nitrogen on oxygen's site with extra hydrogen near the interface of amorphous SiO2 on amorphous InGaZnO4, model 2 (3.5 Å deep in a-InGaZnO4, measured from interface 2) was studied in HSE06 (remark: one site in one model; includes a wider rearrangement of the stack; not checked against measurements), where its binding energy (positive if bound) relative to interstitial H 5.0 Å into the amorphous InGaZnO4 (Fermi level at mid-gap of amorphous InGaZnO4) equals 0.30 eV.